Calculated properties

HSEsol run on LaY5C3Se3 in Cm (remark: doubtful: it includes the strain energy of another functional's geometry) finished: ΔE_mix vs. R-3m Y2CSe and R-3m La2CSe = 18.99 meV per atom